compound & symmetry & theory & result \\
\hline
Al$_5$BN$_6$ & R3 & DFT-r2SCAN & lattice constant a 5.234 Å; lattice constant c 14.52 Å \\
CaSc$_2$CO$_2$ & I4/mmm & DFT-PBE & lattice constant a 3.910 Å; lattice constant c 11.92 Å; density 3.172 g/cm³; mean distance to the nearest neighbour 2.236 Å; shortest distance between two atoms 2.126 Å \\